HCl on Ru(0001) with one hcp-hollow O per four surface Ru atoms in a (2×2) arrangement (undissociated, 0.99 molecules/nm²) was studied in RPBE (remark: at best metastable, as a reacted form is lower in r2SCAN+rVV10), where its shortest bond from adsorbate Cl to surface Ru equals 2.76 Å.

AlMe2Cl on the clean, unpassivated RuO2(110) surface (undissociated, 0.85 molecules/nm²) was studied in rev-vdW-DF2 (remark: partly dissociated, with a bond stretched by over 18%; at best metastable, as a reacted form is lower in r2SCAN+rVV10), where its shortest bond from adsorbate Cl to surface Ru equals 2.37 Å.

Within rev-vdW-DF2, SiHCl3 adsorbate on a clean RuAl(110) substrate (undissociated, 1.00 molecules/nm²) (remark: at best metastable, as a reacted form is lower in r2SCAN+rVV10) is found to have a shortest bond from adsorbate Cl to surface Ru of 2.59 Å.